Computed values

## low-density amorphous structure of InGaZnO₄ at 4.75 grams per cubic centimetre, O atom (bonded to 1 In, 1 Ga and 1 Zn at 1.84 to 2.09 Å), defect-free quenched configuration #3
r²SCAN with semicore states results
remark: such values missed their lab check; a learned potential made the glass
¹⁷O quadrupole coupling constant (C_Q): 4.62 MHz